Calculated properties

SnSiO4 in P63 | HSE06 | Γ-point frequency of the computational cell's topmost phonon branch: 1160 1/cm